{"compound": "α-cristobalite SiO2(101) at a single-silanol coverage of 4.9 groups/nm²", "system": "etch step (*O)SiF3 + HF(g) + H2O(g) → *OH + H2O(g) + SiF4(g) (HF breaking the last Si-O back bond, with H2O as the proton's relay), 1.63 nm² cell", "method": "r2SCAN+rVV10", "remark": "the saddle covers only a later part of the step; the saddle covers only part of the step", "Si-F distance at the transition state (a bond that the reaction forms) [Å]": 1.64, "O-H bond length at the saddle point, shorter of two new bonds [Å]": 0.97, "transition-state O-H distance, longer of the two bonds made [Å]": 1.04, "fluorine–hydrogen separation in the transition state for the bond that breaks [Å]": 2.08, "oxygen–hydrogen separation in the transition state for the bond that breaks [Å]": 1.47, "silicon–oxygen separation in the transition state for the bond that breaks [Å]": 1.87}
{"compound": "initially bare amorphous HfO2, then modified (added HBr: 0.8 per nm²)", "system": "recoil ejection of OH from the surface, kick along the outward normal to the group OH as a whole, which has 2 O-Hf bonds to the surface and whose O lies 1.17 Å below the highest atom, 1.19 nm² cell at 0 K, one trajectory after a recoil of 8.44 eV", "method": "r2SCAN molecular dynamics", "remark": "a learned potential made the glass", "potential energy change at 5.62 fs [eV]": 1.07, "potential energy change at 11.84 fs [eV]": 2.77, "potential energy change at 17.74 fs [eV]": 3.94, "potential energy change at 25.74 fs [eV]": 4.86, "potential energy change at 36.02 fs [eV]": 5.46, "potential energy change at 47.8 fs [eV]": 6.13}
{"compound": "the reaction Rh(acac)(CO)2* → Rh(acac)(CO)* + CO* on Rh(111) precovered with 3.8 CO per nm²", "system": "1.57 nm² cell, acac: acetylacetonate", "method": "rev-vdW-DF2", "remark": "this method missed its lab check on clean surfaces' barriers", "activation energy (E_a) relative to the adsorbed reactant state [eV]": 0.33, "apparent activation barrier, referenced to the gas-phase reactant [eV]": -3.17, "difference in gas-referenced transition-state energy between the covered and clean surfaces (covered − clean) [eV]": -0.14}
{"compound": "gaseous CrOBr2", "system": "name: dibromooxochromium", "method": "G0W0@ωB97X-D3(BJ)//ωB97X-D3(BJ)", "remark": "not checked against measurements", "binding energy of occupied level 7, counted from the highest, with levels of like energy grouped [eV]": 12.2, "binding energy of occupied level 8, counted from the highest, with levels of like energy grouped [eV]": 12.8, "binding energy of occupied level 9, counted from the highest, with levels of like energy grouped [eV]": 12.9, "binding energy of occupied level 10, counted from the highest, with levels of like energy grouped [eV]": 13.3, "binding energy of occupied level 11, counted from the highest, with levels of like energy grouped [eV]": 14.8, "binding energy of occupied level 12, counted from the highest, with levels of like energy grouped [eV]": 14.9}
{"compound": "TiSi2", "space_group": "Cmcm, #63", "system": "vacancy-mediated Os diffusion, on Ti's site, paired with a vacancy of Ti, axes a < c < b", "method": "RPBE on r2SCAN geometries", "remark": "the same calculation in r2SCAN missed its lab check; an upper bound", "extrinsic diffusion activation energy (fixed vacancy concentration) [eV]": 3.81}
{"compound": "an extra Co atom in amorphous As2Se3", "system": "charge +2, mean over cells' lowest sites", "method": "r²SCAN", "remark": "a learned potential made the glass; the guest binds to a flaw of the glass in some cells", "Bader charge of Co [e]": 0.68, "M_tot [μB]": 2}
{"compound": "LuCu2", "space_group": "Imma, #74", "system": "(110) top surface, current in that plane and perpendicular to [1-11], single crystal with fully diffuse surfaces", "method": "r2SCAN + a Boltzmann size-effect model", "remark": "not checked against measurements; its bulk resistivity comes from a calculation that missed its lab check", "295 K resistivity of a 5 nm-thick film [μΩ·cm]": 43.1, "295 K resistivity of a 10 nm-thick film [μΩ·cm]": 32.7, "295 K resistivity of a 20 nm-thick film [μΩ·cm]": 27.5}
{"compound": "AlH2F(ads) → AlH2(ads) + F(ads) on Al-terminated Ni2Al3(10-11)", "method": "r2SCAN+rVV10//rev-vdW-DF2", "remark": "this method puts whole depositions too far uphill", "energy of reaction with all species adsorbed separately [eV]": 0.05}
{"compound": "Si-I", "system": "Au_Si–Ga_Si complex, in its lowest form at each charge", "method": "DD-r2SCAN", "remark": "the spin is unsure", "(0/+) charge transition level above the VBM [eV]": 0.20, "dε(+1/0)/dP, referenced to the VBM [meV/GPa]": 2, "d[E_C − ε(+1/0)]/dP [meV/GPa]": -19}
{"compound": "Ru(C2H5)Cp(CO)2 adsorbed on Ru(10-15) precovered with 8.9 CO per nm²", "system": "1.69 nm² cell", "method": "rev-vdW-DF2", "remark": "this method missed its lab check on clean surfaces", "chemisorption or physisorption energy (negative if bound) [eV]": -2.35}
{"compound": "protolytic ligand substitution of NbI5(g) with CH3CH(CH3)OH(g) that produces Nb(CH3CH(CH3)O)I4(g) and releases HI(g)", "method": "PW6B95-D3(BJ)//ωB97X-D3(BJ)", "remark": "the same calculation in ωB97M-V missed its lab check on transition metals' reaction enthalpies", "Δ_rH(298 K) [kJ/mol]": -43.7}
{"compound": "fluorinated α-Al2O3(0001), with 10.2 F per nm²", "system": "reaction Al* + 3 F* + NH3(g) → Al vacancy + AlF2(NH2)(g) + HF(g) at a top Al atom (originally bonded to 3 F and 3 O), in a rebuilt form of the surface, 1.37 nm² cell", "method": "r2SCAN+rVV10", "remark": "this method missed its lab check on which materials etch; the surface has many rebuilt forms, and lower ones may exist", "overall ΔE per removed atom [eV]": 5.66}
{"compound": "interstitial H in amorphous Ga-Sn oxide (Ga:Sn = 1:1)", "system": "Fermi level at the conduction band minimum, against ½H2", "method": "HSE06 (relaxed in HSE06)", "remark": "a learned potential made the glass; not checked against measurements", "site-to-site standard deviation of the formation energy in charge state +1 [eV]": 0.18, "standard deviation of the formation energy over sites in charge state -1 (only hydride configurations counted for charge -1) [eV]": 0.35}
{"compound": "clean wurtzite ZnO(10-10)", "system": "surface O atom (bonded to H and 3 Zn; level with the adsorbate-free surface's top heavy atom) beside reacted HBr (split into Br (on Zn) and H (on O)), coverage 0.75 per nm²", "method": "PBEsol ΔSCF on r2SCAN+rVV10 geometries", "remark": "its lab check passed, but had no case like this; other products may be lower", "binding energy E_b of the oxygen 1s level with respect to the vacuum level of the surface without adsorbates (calibrated to one measured line) [eV]": 537.55, "E_B(O 1s) − E_B(substrate O 1s) [eV]": 1.93}
{"compound": "a-Ga-Zn-O (cation ratio Ga:Zn = 1:5)", "system": "Zn atom (bonded to 4 O at 1.94 to 2.07 Å) (the higher in coupling of 2 such), defect-free, quenched sample 4", "method": "LAK on r2SCAN geometries", "remark": "such values missed their lab check; a learned potential made the glass", "QCC C_Q for Zn-67 [MHz]": 23.9}
{"compound": "Ti3SiC2", "space_group": "P63/mmc, #194", "system": "vanadium interstitial", "method": "PBEsol on r2SCAN geometries", "remark": "not checked against measurements", "dissolution energy of V, referenced to bulk V [eV]": 2.09}
{"compound": "wurtzite CdSe (P63mc) with I on 2.78% of the Se sites (4.9×10²⁰ cm⁻³)", "system": "periodic array of neutral dopants, at the undoped r2SCAN+rVV10 lattice, no spin-orbit coupling", "method": "TASK on r2SCAN geometries", "remark": "the same calculation in HSE06 missed its lab check", "Burstein–Moss shift ΔE_BM (undoped host, rigid bands, same electron concentration) [eV]": 1.101, "optical effective mass for the same electron doping modeled by a rigid Fermi-level shift in the undoped host [mₑ]": 0.341, "rigid-band unscreened plasma energy of the pristine host at equal electron density [eV]": 1.41}
{"compound": "GaAl3P4", "space_group": "P-43m, #215", "system": "As_Ga center, an ordered alloy", "method": "HSE06", "most positive stable charge [e]": 2, "lowest value of q among the stable charge states [e]": 0.00}
{"compound": "amorphous In-Ga-Zn oxide (In:Ga:Zn = 4:1:1)", "system": "Ga atom (neighbours O at 1.84, 1.90, 2.01, 2.03 and 2.03 Å; nearest metal Zn at 2.81 Å), defect-free, quenched sample 6", "method": "HSE06 ΔSCF on r2SCAN geometries", "remark": "not checked against measurements; a learned potential made the glass", "Ga 2p BE shift vs. mean Ga BE of the defect-free film [eV]": 0.08}
{"compound": "one-third dissociated H2S monolayer on zinc-blende ZnS(110) (one molecule per surface Zn, fragments SH and H)", "system": "band of the antisymmetric C-H stretch of CH3 bonded to Si (6 modes per cell) at the reacting site after the step S-H* + SiMe3(NMe2) → S-SiMe3* + HNMe2, 1.2 nm² cell", "method": "PBEsol", "remark": "the product may have lower forms", "intensity-weighted average harmonic wavenumber [cm⁻¹]": 3040}
{"compound": "non-crystalline In–Ga–Zn oxide with [In]:[Ga]:[Zn] = 1:2:1", "system": "Ga atom (bonded to 4 O at 1.80 to 1.92 Å) (the lower in coupling of 2 such), defect-free, quenched sample 5", "method": "r2SCAN with semicore states", "remark": "such values missed their lab check; a learned potential made the glass", "⁷¹Ga quadrupolar coupling constant C_Q [MHz]": -14.0}
{"compound": "a-In-Zn-O (cation ratio In:Zn = 5:1)", "system": "O atom (of a hydroxyl; neighbours In at 2.17 Å (which has 6 O), In at 2.25 Å (6 O), In at 2.25 Å (5 O); H at 0.987 Å; 0.99 Å from the defect) at interstitial H (charge +1; as a hydroxyl; nearest metals In at 2.6 Å, In at 2.7 Å, In at 2.7 Å, In at 2.8 Å and In at 2.8 Å)", "method": "r2SCAN ΔSCF", "remark": "a learned potential made the glass; without the cell's charged background, about 0.2 eV higher per unit of positive charge", "O 1s BE shift vs. mean O BE of the defect-free film [eV]": 1.63}
{"compound": "single O atom inserted into amorphous VN", "system": "begun with parallel moments, mean over cells, at the most stable site", "method": "PBEsol", "remark": "a most stable site has a host atom moved to another place, and a lower one may have been missed; a learned potential made the glass", "nearest-neighbour distance of O [Å]": 1.94, "number of nearest neighbours of O": 4}
{"compound": "amorphous Al2O3 on amorphous InGaZn4O7", "system": "Zn atom (bonded to 1 N at 1.88 Å and 2 O at 1.96 to 2.11 Å; bonded to the added N; 2.8 Å into the amorphous InGaZn4O7 from the interface) at an O vacancy with added N (charge -1; 2.1 Å into the amorphous InGaZn4O7 from the interface) in a stack", "method": "HSE06 ΔSCF", "remark": "atoms' shifts narrowly missed their lab check; one small model of the interface", "Zn 2p binding energy shift relative to the average inside the defect-free amorphous InGaZn4O7 [eV]": -0.48}
{"compound": "reaction Sc(Me-amd)Cp2(g) + 3/2 SiCl4(g) → ScSi(s) + 1/2 SiCl2(g) + 7 C2H2(g) + N2(g) + 5 HCl(g)", "system": "Me-amd: N,N'-dimethylacetamidinate", "method": "ωB97M-V with measured sublimation enthalpies and rev-vdW-DF2's formation energy of the solid", "remark": "this method missed its lab check", "298 K reaction enthalpy [eV]": 21.58}
{"compound": "HfSiO4", "space_group": "I41/amd, #141", "system": "Zn_Hf center, net spin 2 μB at charge +2 and 1 μB at charge +1", "method": "DD-r2SCAN", "remark": "the same atoms are lower as another defect; such values missed their lab check", "effective harmonic phonon energy of the q = +2 potential energy curve in the +2/+1 configuration coordinate diagram [meV]": 29, "lattice relaxation energy in charge state +1, starting from the relaxed structure of charge state +2 [eV]": 1.59, "S (q = +1, from the q = +2 geometry)": 41, "effective harmonic phonon energy of the q = +1 potential energy curve in the +2/+1 configuration coordinate diagram [meV]": 34, "spectral width of the emission at T = 0 K (e⁻ capture, initial q = +2) [eV]": 0.62}
{"compound": "the aqueous oxidation of the Ge-H bond of Ge(GeH3)(SiH3)2-H (a cluster model of SiGe) by H2O2", "system": "3 further explicit waters, etchant at 1 mol/L, one-step oxidation", "method": "ωB97M-V/SMD//B3LYP-D4", "remark": "this method missed its lab check; probably too high, as this functional overestimates saddles with a long O-O bond", "electronic energy of the transition state relative to the separated reactants (Ge-O forms, H-O forms, Ge-H breaks, O-O breaks and H transfer) [kJ/mol]": 114.1}
{"compound": "gas-phase protolysis Cu(iPr-amd) + HN(CH3)2 → Cu(N(CH3)2) + HiPr-amd", "system": "HiPr-amd: N,N'-diisopropylacetamidine, iPr-amd: N,N'-diisopropylacetamidinate", "method": "PW6B95-D3(BJ)//ωB97X-D3(BJ)", "remark": "the same calculation in ωB97M-V missed its lab check on transition metals' reaction enthalpies", "Δ_rH(298 K) [kJ/mol]": 78.8}
{"compound": "adsorbate-free Ta (110) facet", "system": "C atom (in C8H13Pt; bonded to 3 H and Pt) of reacted Pt(MeCp)Me3 (split into C8H13Pt (on Ta) and CH3 (on Ta)), coverage 0.81 per nm²", "method": "r2SCAN ΔSCF on r2SCAN+rVV10 geometries", "remark": "not checked against measurements; other products may be lower", "C 1s XPS chemical shift vs. C bonded to 3 H and Pt in gas-phase (MeCp)PtMe3 (adsorbate-free surface work function added) [eV]": -1.11, "initial-state part of the C 1s shift (relative to C bonded to 3 H and Pt in gaseous Pt(MeCp)Me3, after adding the adsorbate-free surface's work function) [eV]": 0.98, "final-state (screening) part of the C 1s shift (relative to C bonded to 3 H and Pt in gaseous Pt(MeCp)Me3, after adding the adsorbate-free surface's work function) [eV]": -2.09}
{"compound": "Nb2N", "space_group": "P-31m, #162", "system": "F_i center, under 1 bar of F2, if no compound forms", "method": "PBEsol on rescaled r2SCAN geometries", "remark": "not checked against measurements", "log10 of the fluorine solubility (atoms per host atom) at 400 °C": -2.0, "log10 of the fluorine solubility (atoms per host atom) at 800 °C": -2.9}
{"compound": "amorphous In-Ga oxide (In:Ga = 3:1)", "system": "In atom (bonded to 6 O; to 5 O without the defect; 3.68 Å from the defect) at an O vacancy holding one H (charge -1; as H on metal; the missing O was bonded to 3 In and 1 Ga; nearest metals Ga at 1.7 Å, In at 1.9 Å, In at 2.4 Å, In at 2.5 Å and In at 3.6 Å)", "method": "HSE06 on r2SCAN geometries", "remark": "such values missed their lab check, which had only other elements; a learned potential made the glass; it may ionize in a larger cell; metals trap two of the electrons, and in HSE06 such forms are almost never as stable as charge +1", "¹¹⁵In quadrupolar coupling constant C_Q [MHz]": 290}
{"compound": "missing O atom with H added, near the boundary of amorphous Hf0.5Zr0.5O2 on amorphous SiO2", "system": "0.3 Å into the amorphous Hf0.5Zr0.5O2 from interface 1", "method": "HSE06", "remark": "one site in one model", "total spin moment in charge state +1 [μB]": 0.00, "d(H–Si), shortest bond of the H atom, q = +1 [Å]": 1.492, "IAO atomic charge of H for the defect in charge state +1 [e]": -0.22}